Computed values

crystal  symmetry  case  theory  remark  result
AlN(10-10) passivated with one NH2 group on every outermost Al and one H atom on every outermost N  -  band of the free N-H stretch of hydrogen-bonded NH2 bonded to Al (one mode per cell) at the reacting site after the step N-H* + HfCl4 → N-HfCl3* + HCl, cell area 0.9 nm²  rev-vdW-DF2  not checked against measurements; the product may have lower forms  infrared intensity per cell for polarization perpendicular to the surface 0.1 km/mol
non-polar orthorhombic (Pbcn) HfO2 with Al on 12.5% of the cation sites and compensating vacancies on 3.12% of the O sites, with the dopants filling adjacent cation planes in turn, normal to the polar phase's a axis  -  stress-free, Hf28Al4O62 cell  HSE06 on r2SCAN+rVV10 geometries  not checked against measurements  calculated band-gap energy (counting any defect levels) 5.86 eV
amorphous InGaO_x (In/Ga = 1/2)  -  Ga atom (neighbours O at 1.83, 1.91, 1.99, 2.02 and 2.11 Å; nearest metal Ga at 2.98 Å; 2.09 Å from the defect) at an O vacancy (charge +1; the missing O was bonded to 1 In and 3 Ga; nearest metals In at 2.0 Å, Ga at 2.1 Å, Ga at 2.2 Å, Ga at 2.4 Å and Ga at 3.1 Å)  LAK on r2SCAN geometries  not checked against measurements; a learned potential made the glass; the isotropic part lacks core polarization; this form is never the stable one in HSE06  isotropic ⁶⁹Ga hyperfine interaction A_iso 180 MHz; smallest-magnitude ⁶⁹Ga A-tensor principal value 172 MHz; ⁶⁹Ga hyperfine coupling Ayy (intermediate-magnitude principal value) 172 MHz; principal ⁶⁹Ga HFCC (largest in magnitude) 195 MHz
bare Pt(111)  -  reaction Mo(cht)(CO)3 → Mo(cht)(CO)2* + CO* (Mo(cht)(CO)3 = tricarbonyl(cycloheptatriene)molybdenum), 1.07 nm² cell  RPBE//r2SCAN+rVV10  r2SCAN+rVV10 missed its lab check on barriers; its electronic state is in doubt  transition-state energy referenced to the reactants at infinite separation -0.17 eV
clean (0001) surface of ruthenium  -  O atom (in C13H17HfO; bonded to C and Hf, and to Ru of the surface) of reacted Hf(MeCp)2Me(OMe) (split into C13H17HfO (on Ru) and CH3 (on Ru)), 0.63 nm⁻² coverage  r2SCAN on r2SCAN+rVV10 geometries  other products may be lower  atoms-in-molecules (AIM) charge on O in the ground state -1.19 e; final-state Bader charge of O, including the core-hole charge -0.74 e; change in adsorbate Bader electron population from the ground state to the core-hole state (overestimates electron transfer) 0.61
OH adsorbed on the Mo(110) surface precovered with 10.7 × 10^14 O atoms/cm²  -  surface cell area 1.12 nm²  r2SCAN+rVV10//rev-vdW-DF2  the same calculation in rev-vdW-DF2 missed its lab check on clean surfaces; the layer has a lower arrangement that the search missed  formation energy relative to H2O(g) and H2(g) -1.46 eV; shift in adsorption energy vs. the clean surface (positive if weaker) 0.10 eV
α-quartz silica  -  V_Si–V_O, charge -2, atom: Si with 5 O at 1.65 to 1.83 Å, 1.8 Å from the defect  r2SCAN ΔSCF  such values missed their lab check; the frozen core may make Si's shifts 10 to 20% too large  Si 2p core-level shift relative to the perfect crystal -0.78 eV; initial-state Si 2p binding-energy shift with respect to the pristine crystal -0.45 eV; ΔEB(Si 2p) due to final-state effects (vs. the pristine host) -0.33 eV
amorphous HfO2 with 6.7 OH/nm²  -  reaction [C4H4N]* + HfCl4 → Cl* + [C4H4N]HfCl3 at a full inhibitor layer of pyrrole (bound by pyrrole + OH* → C4H4N* + H2O; 3.3 per nm²), cell footprint 1.19 nm², gas pressure set to 10 Pa  transition-state theory on r2SCAN+rVV10  not checked against measurements; from a constrained structure, not a true saddle; in the adsorbed product the ligand only bridges to the surface; one patch of a glass that a learned potential made; other bonds change too; the products lie above the transition state; with estimated vibrations  log10 kr (reverse reaction, kr in s⁻¹) at 250 °C 8.1
SrTiO3-based perovskite alloy with 2 Y on the Sr sublattice and 2 Al on the Ti sublattice per 8 formula units  -  one special quasirandom structure, stress-free, space group P1, pseudo-cubic axes ordered a ≤ b ≤ c  DFT-LDA  the same calculation in PBEsol on the r2SCAN+rVV10 structure missed its lab check  electronic dielectric constant along a 5.64; electronic dielectric constant ε∞ along b 5.62; optical dielectric constant along the c axis 5.59
Si2N2O  Cmc21  Fe on Si's site, charge 0, spin 2, about C1 symmetry, nucleus: Si with 1 O at 1.62 Å and 3 N at 1.71 to 1.73 Å, 2.98 Å from the atom with the most spin  r2SCAN on HSE06 geometries  -  atomic spin population (Voronoi partitioning) 0.013 electrons
β-Si3N4(0001) with 6.0 NH2 and 6.0 NH per nm²  -  etch step (*N)2(*NH)Si(OH) + H2O(g) → (*N)2Si(OH)2···*NH2 (H2O adding across the Si-N back bond (to *NH), with a neighbouring group of the surface as the proton's relay), 1.50 nm² cell  transition-state theory on rev-vdW-DF2//r2SCAN+rVV10  r2SCAN+rVV10 missed its lab check on barriers  log10 of the forward rate per vacant site (s⁻¹) from the gas at a reactant partial pressure of 1 Torr and 25 °C -23.5; log10 of the forward rate per vacant site (s⁻¹) from the gas at a reactant partial pressure of 1 Torr and 250 °C -12.9; log10 of the forward rate per vacant site (s⁻¹) from the gas at a reactant partial pressure of 1 Torr and 600 °C -7.3; common logarithm of the rate coefficient in s⁻¹ for crossing the barrier from the adsorbed state at 25 °C -21.5; common logarithm of the rate coefficient in s⁻¹ for crossing the barrier from the adsorbed state at 250 °C -7.7; common logarithm of the rate coefficient in s⁻¹ for crossing the barrier from the adsorbed state at 600 °C -0.4
the gas-phase dissociative electron attachment e⁻ + RuCp(CO)2 → RuCp(CO)⁻ + CO  -  -  B2GP-PLYP-D3(BJ)//ωB97X-D3(BJ)  not checked against measurements  thermochemical reaction threshold ΔE(0 K) 1.12 eV
diamond cubic silicon  -  Na_i center, defect charge +1, concentration 1e20 cm⁻³, carrier-phonon scattering not included  r2SCAN + T-matrix and Boltzmann transport  this method missed its lab check on dopants that give free carriers  average inverse phonon lifetime due to defects at 1 THz 0.037 ns⁻¹; average inverse phonon lifetime due to defects at 1.5 THz 0.21 ns⁻¹; average inverse phonon lifetime due to defects at 2 THz 0.75 ns⁻¹; average inverse phonon lifetime due to defects at 3 THz 6.3 ns⁻¹; average inverse phonon lifetime due to defects at 4 THz 44 ns⁻¹; average inverse phonon lifetime due to defects at 6 THz 110 ns⁻¹
monoclinic (P21/c) Hf0.5Zr0.5O2 with Co on 6.25% of the cation sites and compensating vacancies on 3.12% of the O sites  -  stress-free, one quasi-random Hf15Zr15Co2O62 cell  HSE06 hybrid DFT  not checked against measurements  orientationally averaged ε∞ 4.32
zinc-blende gallium phosphide  -  F_i center, defects of charge -1 at 1×10²⁰ cm⁻³, 300 K, single-mode relaxation time approximation, no scattering by free electrons or holes  PBEsol (partly with r2SCAN force constants) + T-matrix and Boltzmann transport  the same calculation in r2SCAN missed its lab check on dopants that give free carriers; the defect's scattering is probably a little low  50% accumulation frequency of the lattice thermal conductivity 1.6 THz; MFP at the 50% point of the phonon thermal conductivity accumulation function 620 nm
amorphous indium zinc oxide (In:Zn = 1:2) with self-trapped holes forming a peroxide defect of charge +2  -  on atoms within a few Å of an O site at the top of the valence band, originally bonded to Zn at 1.99 Å, In at 2.12 Å, In at 2.41 Å, Zn at 2.49 Å, Fermi level at the conduction band minimum, against the perfect film  DD-PBE0  a learned potential made the glass; not checked against measurements, and a related check on crystals missed; one site in one model  formation energy in charge state +2 3.18 eV
YPdGa  Pnma, #62  r2SCAN-optimized geometry with lattice parameters b < a < c  GGA-PBEsol  -  ballistic conductance per unit area across the (111) plane 0.514 ×10¹⁵ S/m²
cobalt disilicide  Fm-3m, #225  stoichiometric composition  PBEsol + transition-state theory with r2SCAN vibrations  the same calculation in r2SCAN missed its lab check on diffusion in compounds; a lower path may exist  Ea of the net-transport (non-tracer) diffusivity of Co at 300 °C 3.16 eV
the gas-phase dissociative electron attachment e⁻ + NiI(NH2) → NiI⁻ + NH2  -  -  B2GP-PLYP-D3(BJ)//ωB97X-D3(BJ)  not checked against measurements; a ground state's spin is unsure; an electronic state is unsure  thermochemical reaction threshold ΔE(0 K) 1.83 eV
H2 adsorbed on the Ir(111) surface precovered with 16.5 × 10^14 Si atoms/cm²  -  surface cell area 1.03 nm²  RPBE//rev-vdW-DF2  the same calculation in rev-vdW-DF2 missed its lab check on clean surfaces; the surface itself rearranges; the layer has a lower arrangement that the search missed; the layer is metastable  binding energy to the surface (negative if bound) -0.06 eV; shift in adsorption energy vs. the clean surface (positive if weaker) -0.08 eV
SrAg5  P6/mmm, #191  structure optimized with r2SCAN  r2SCAN + Boltzmann transport with a constant mean free path  not checked against measurements  transverse Lorentz-force magnetoresistance Δρ/ρ (mean over three axes, B × MFP = 100 T nm) 3.9 %; transverse Lorentz-force magnetoresistance Δρ/ρ (mean over three axes, B × MFP = 1000 T nm) 66 %; relative resistivity change from orbital motion in a longitudinal magnetic field, averaged over three axes at Bℓ = 100 T nm 2.0 %; relative resistivity change from orbital motion in a longitudinal magnetic field, averaged over three axes at Bℓ = 1000 T nm 27 %
Σ3 (110) twist grain boundary in fcc Al  -  -  r2SCAN meta-GGA  -  r_max of interstitial sites (site centre to nearest nucleus) 2.15 Å
gaseous NiF⁺  -  cation of: nickel monofluoride  ωB97M-V//ωB97X-D3(BJ)  -  ground-state spin multiplicity (2S + 1) 3
clean (0001) surface of Co  -  reaction MoOCl4 → MoOCl3* + Cl* (dissociative adsorption), 0.84 nm² surface cell  r2SCAN+rVV10  -  difference in zero-point energy between the transition state and the adsorbed state 0.00 eV; ZPE correction to the transition state energy, referenced to the separated reactants -0.02 eV; zero-point energy correction to the adsorption energy before reaction -0.01 eV; ΔE_ZPE of the product state, referenced to the separated reactants -0.01 eV